SiMe2Cl2 adsorbed on bare NiSi(010), in the setting Pnma, whose b is the shortest axis, intact molecule, surface coverage 0.89 nm^-2 by r²SCAN+rVV10 (remark: not checked against measurements; the thin slab distorts; the surface is metastable, as it has a lower form; at best metastable, as a reacted form is lower in r2SCAN+rVV10) => adsorption energy (negative if bound) -0.70 eV
rutile GeO2, Mo_Ge defect, charge +2, atom: O with 1 Mo at 1.85 Å and 2 Ge at 1.94 to 2.04 Å, 1.8 Å from the defect by r²SCAN ΔSCF (remark: such values missed their lab check; less sure, as charge may have moved towards the hole) => core-level O 1s binding-energy shift (relative to the perfect crystal) 1.07 eV, final-state (screening) part of the O 1s shift (relative to the perfect crystal) -0.72 eV
mono-H-terminated Si(100)-(2×1) (one H bonded to each dimer atom), etch step F2(g) → F (on a further Si and a further Si) + F (on its neighbour Si), with the surface's Si-Si parted (the first reaction of F2 near the Si-Si back bond of (*Si)2(*SiH)SiF), 1.18 nm^2 surface supercell by r²SCAN+rVV10 => zero-point correction to the reaction energy (from the separated reactants to the product) 0.05 eV
gaseous HfCl3(NC4H8), name: trichloro(pyrrolidino)hafnium by binary-encounter-Bethe (BEB) theory on Hartree-Fock orbitals with an ωB97M-V threshold (remark: not checked against measurements; Hartree-Fock's electronic state may differ from DFT's) => total electron-impact ionization cross section at 70 eV 23.8 Å², total electron-impact ionization cross section at 100 eV 23.2 Å², total electron-impact ionization cross section at 200 eV 18.4 Å², total electron-impact ionization cross section at 500 eV 10.8 Å², total electron-impact ionization cross section at 1000 eV 6.53 Å²
amorphous Si-O-C network in which 9% of the atoms are C and none are H (model stoichiometry Si42C10O64), one HF molecule by r²SCAN on r²SCAN+rVV10 geometries (remark: not checked against measurements; the glass is a bond-switching model; for the intact gas, which may also react with the glass; in some cells a lower path may be missing, or one of the path's saddles is unconfirmed, so the barrier may be too low) => barrier to permeation (highest point of the easiest path through the glass, relative to the free gas, median over 5 cells) -0.07 eV, barrier to diffusion (highest point of the easiest path through the glass, relative to the lowest site, median over 5 cells) 0.39 eV
Cu (111), bare, Mo(CO)6 adsorbed, simulation cell cross-section 0.88 nm² by optB88-vdW//r²SCAN+rVV10 (remark: not checked against measurements) => molecular adsorption energy (negative if bound) 0.00 eV
N vacancy close to the Si3N4/Al0.25Ga0.75N interface for the two polar orientations of Al0.25Ga0.75N, 1.2 Å into the amorphous Si3N4 from interface 1, the metal face, (0001), of Al0.25Ga0.75N against Si3N4, total charge +2, reaction: H in the N vacancy → the vacancy + H on a nearby anion by r²SCAN (remark: one path at one site in one model; the products have a lower arrangement; not checked against measurements) => reaction energy (final less initial state) 0.12 eV
Sn4Sr [Cmcm], crystal structure from r2SCAN, cell edges a, c, b in order of increasing length by r²SCAN + spin-orbit coupling + Boltzmann transport with a constant mean free path (remark: not checked against measurements) => transverse orbital magnetoresistance Δρ/ρ (averaged over three axes, with field times mean free path at 100 T nm) 5.9 %, transverse orbital magnetoresistance Δρ/ρ (averaged over three axes, with field times mean free path at 1000 T nm) 130 %, longitudinal orbital magnetoresistance Δρ/ρ (averaged over three axes, with field times mean free path at 100 T nm) 2.6 %, longitudinal orbital magnetoresistance Δρ/ρ (averaged over three axes, with field times mean free path at 1000 T nm) 42 %
AlMe2Cl adsorbed on bare α-Al2O3(1-102), intact molecule, surface coverage 0.82 nm^-2 by ωB97M-V//r²SCAN+rVV10 (remark: not checked against measurements; counts from the monomer, though the vapour can be largely dimers) => adsorption energy (negative if bound) -3.11 eV
Mo6 cluster adsorbed on monolayer WSe2, best structure from the search, no reaction with the substrate by r²SCAN+rVV10 (remark: this method missed its lab check; rests on an intact structure that is metastable against reacting with the surface) => energy to split into adsorbed clusters of 4 and 2 atoms 4.80 eV
near-interface Ga dangling bond with three N back-bonds at Si3N4/GaN(1-100), 0.7 Å into the GaN from interface 1, total charge 0, reaction: Ga• + H2 → Ga-H + H by r²SCAN (remark: one path at one site in one model; the end was held apart, and is no minimum; a doubtful saddle; no saddle lies above both ends; not checked against measurements) => reverse barrier 0.00 eV
the reaction NiCl2* → NiCl* + Cl* on Ni-terminated δ-Ni2Si(100) (axes b < a < c) by rev-vdW-DF2 (remark: this method missed its lab check) => activation barrier from the adsorbed reactant 0.22 eV, energy of the transition state relative to the gas-phase reactant -3.67 eV
InN [P63mc], (0001) I3 (T2) stacking fault by PBEsol on r²SCAN geometries => step in an electron's potential energy across the fault (going towards the cation face) -0.165 eV
the gas-phase dissociation C6H5Br⁻ → C6H4Br⁻ (SMILES Brc1[c]cccc1) + H, parent molecule: bromobenzene by ωB97M-V//ωB97X-D3(BJ) (remark: not checked against measurements) => dissociation energy at 0 K 3.09 eV
3C-SiC [F-43m], Sn_C defect, uncharged defects, concentration 1×10^20 cm^-3 by r²SCAN + T-matrix and Boltzmann transport (remark: this method missed its lab check; may not be converged in the phonon mesh) => reduction of the lattice thermal conductivity at 300 K 64 %, added thermal resistivity at 300 K 3.6 m K/kW
amorphous TiO2, one He atom, at one cell's bottleneck, in a ring of 4 Ti and 4 O atoms, centred 1.87 Å from the nearest atom of the undisturbed glass, closest contact He to O 2.00 Å by r²SCAN on r²SCAN+rVV10 geometries (remark: not checked against measurements; a learned potential made the glass) => barrier to permeation (highest point of the easiest path through the glass, relative to the free gas) 1.34 eV, barrier to diffusion (highest point of the easiest path through the glass, relative to the lowest site) 1.13 eV
wurtzite GaN, nearest-neighbor F_i–H_i pair, lowest-energy structure taken separately for each charge by HSE (remark: not checked against measurements) => lowest principal value of the elastic dipole (positive if it expands the crystal) (charge 0) 10.9 eV, middle principal value of the elastic dipole (positive if it expands the crystal) (charge 0) 11.7 eV, highest principal value of the elastic dipole (positive if it expands the crystal) (charge 0) 24.5 eV
free-standing (0001) film of 6 cation layers cut from layered hexagonal (P63/mmc) AlN, indexed with a = 3.3 Å, b = 3.3 Å, c = 4.1 Å, no adsorbates by r²SCAN+rVV10 (remark: not checked against measurements) => mean cation Bader charge in cation layer 1 (counted from the surface, mean of both faces) 2.41 e, mean cation Bader charge in cation layer 2 (counted from the surface, mean of both faces) 2.44 e, mean cation Bader charge in cation layer 3 (counted from the surface, mean of both faces) 2.45 e
[WO2(OH)2(H2O)2] dissolved in water, geometry: distorted octahedral, multiplicity: 1 by B3LYP-D4/C-PCM with no outer waters => highest harmonic wavenumber 3812 cm-1
amorphous In-Zn-O with In:Zn = 1:2, O atom (neighbours Zn at 2.00 Å (which has 4 O), Zn at 2.00 Å (4 O), Zn at 2.05 Å (4 O), In at 2.13 Å (3 O); 4.17 Å from the defect) at an O vacancy holding one H (charge 0; as H on metal; the missing O was bonded to 3 Zn; nearest metals Zn at 1.6 Å, Zn at 1.7 Å, Zn at 2.8 Å, Zn at 3.1 Å and In at 3.2 Å) by LAK on r²SCAN geometries (remark: a learned potential made the glass; this form is never the stable one in HSE06) => net s spin on the atom (in its PAW sphere) 0.004 electrons, net p spin on the atom (in its PAW sphere) 0.067 electrons
Ti-substituted wurtzite ZnO (cation-site fraction 2.08%) with compensating cation vacancies (cation-site fraction 2.08%), zero external stress, single Zn46TiO48 SQS cell, concerted ferroelectric switching via layered hexagonal geometry by r²SCAN+rVV10 => volume per cation site (at the transition state) 22.42 Å³, c/a ratio (at the transition state) 1.302, theoretical band gap (at the transition state) 1.25 eV
gas-phase reaction Si(NMe2)3(SMe) → Si(NMe2)3 + SMe by ωB97M-V//PBE0-D3(BJ) (remark: not checked against measurements) => bond dissociation enthalpy at 298 K 385.8 kJ/mol, Gibbs energy of reaction at 298 K and 1 bar 330 kJ/mol, Gibbs energy of reaction at 500 K and 1 bar 291 kJ/mol, Gibbs energy of reaction at 700 K and 1 bar 253 kJ/mol
fcc-Ir(111) + 1 Al adatom/cell, cell cross-section parallel to the surface: 102 Å² by PBEsol + spin-orbit coupling + Boltzmann transport (remark: the same calculation in r2SCAN missed its lab check) => diffuseness 1 - p of electron scattering (share of drift momentum lost, 0 if specular) 0.645, added resistivity times thickness per surface of a thick film 4.02 μΩ cm nm, diffuse-scattering cross-section per defect 15.4 Å², rise in resistivity times thickness over the clean surface's, scaled to one defect per nm² 0.96 μΩ cm nm
elementary step SiI2N(CH3)2* + * → N(CH3)2* + SiI2* on Si-terminated Mo3Si(110) by RPBE//rev-vdW-DF2 => activation barrier from the adsorbed reactant 0.86 eV
EtOH adsorbed on amorphous Si3N4 with 4.3 NH2 and 4.3 NH per nm², intact molecule, surface coverage 0.86 nm^-2 by RPA@PBEsol//r²SCAN+rVV10 (remark: not checked against measurements; one small patch, and a learned potential made the glass; the surface is metastable, as it has a lower form) => adsorption energy (negative if bound) -0.64 eV
dissociation of adsorbed CH3CH2OH into adsorbed CH3CH2O and H on Br-precovered Mo(110) (5.3 Br atoms per nm²), cell cross-section 1.12 nm^2 by harmonic transition-state theory on r²SCAN+rVV10//rev-vdW-DF2 (remark: the same calculation in rev-vdW-DF2 missed its lab check on clean surfaces' barriers; the layer rearranges into a higher form than its reference, and a lower one may exist) => log10 of the forward rate constant in s⁻¹ (200 °C) 8.4, log10 of the forward rate constant in s⁻¹ (300 °C) 9.1, log10 of the forward rate constant in s⁻¹ (400 °C) 9.6, log10 of the backward rate constant in s⁻¹ (300 °C, per site at unit coverages) -2.6
surface reaction RuCl4* + Al* ⟶ RuCl3* + AlCl* on the Ru(0001) slab by rev-vdW-DF2 (remark: further bonds break past the saddle) => Ru-Cl distance in the transition state (breaking bond) 2.41 Å, Cl-Al distance in the transition state (forming bond) 2.84 Å, magnitude of the transition state's imaginary frequency (rigid slab) 82 cm-1, net Bader charge on the adsorbate in the transition state -0.17 e, zero-point correction to the forward barrier -0.01 eV
polar orthorhombic (Pca21) Hf0.5Zr0.5O2 with Ce on 6.25% of the cation sites, (111) film at +3% biaxial strain, one quasi-random Hf15Zr15Ce2O64 cell, uniform polarization reversal with the polar and spacer layers swapping roles by GGA-PBEsol (remark: the same calculation in r2SCAN+rVV10 missed its lab check; real films switch at far lower fields) => intrinsic coercive field from the path's steepest slope (forward) 11.9 MV/cm, intrinsic coercive field from the path's steepest slope (backward) 11.4 MV/cm
surface of dried amorphous SiO2, with exposed Si atoms under strain and 1.4 free OH per square nanometre, surface Si atom (bonded to 3 O, and to N of the adsorbate; 1.4 Å below the adsorbate-free surface's top heavy atom) beside reacted Mo(NMe2)4 (split into C6H18MoN3 (on O) and C2H6N (on Si)), adsorption density 0.69 nm⁻² by r²SCAN+rVV10 (remark: one small patch, and a learned potential made the glass; the surface is metastable, as it has a lower form; other products may be lower) => shortest bond length Si-O 1.62 Å, longest bond length Si-O 1.65 Å, bond length Si-N (to the adsorbate) 1.68 Å
aqueous conversion of [Ce(C2H3O2)(OH)(H2O)5]⁺ (distorted dodecahedral, doublet, ligand bound by 2 carboxyl O) to [Ce(C2H3O2)(OH)(H2O)3]⁺ (pentagonal pyramidal, doublet, ligand bound by 2 carboxyl O), balanced by liquid water; ligand, in any protonation state: acetate by ωB97M-V/SMD//B3LYP-D4 with no outer waters (remark: not checked against measurements) => standard Gibbs energy change at 25 °C 2.0 kJ/mol
Pt2Mo-type VNi2 [Immm], (011) top surface, current along [100], single crystal with fully diffuse surfaces by r²SCAN + a Boltzmann size-effect model (remark: not checked against measurements; its bulk resistivity comes from a calculation that missed its lab check) => square-wire resistivity at 295 K (5 nm wide) 15.8 μΩ cm, square-wire resistivity at 295 K (10 nm wide) 12.4 μΩ cm, square-wire resistivity at 295 K (20 nm wide) 10.7 μΩ cm
isolated neutral B–Mg atom pair, lowest-lying state found, measured from the free-atom dissociation limit by scalar-relativistic MP2 (remark: not checked against measurements) => interaction energy (1.3 Å apart) 8.678 eV, interaction energy (1.4 Å apart) 5.962 eV, interaction energy (1.5 Å apart) 3.971 eV, interaction energy (1.6 Å apart) 2.564 eV, interaction energy (1.8 Å apart) 1.007 eV, interaction energy (2 Å apart) 0.136 eV